{"compound": "4H-silicon carbide", "system": "point defect Cu_{i}, 4H, q = +1, n_def = 1×10²⁰ cm⁻³, without phonon-carrier scattering, isotropic average", "method": "PBEsol (partly with r²SCAN force constants) + T-matrix and Boltzmann transport", "remark": "the same calculation in r2SCAN missed its lab check on dopants that give free carriers; the defect's scattering is probably a little low; from a small supercell, whose images affect the defect strongly", "κ_lat(200 K) [W/(m·K)]": 277, "κ_lat(400 K) [W/(m·K)]": 128, "κ_lat(600 K) [W/(m·K)]": 87.5}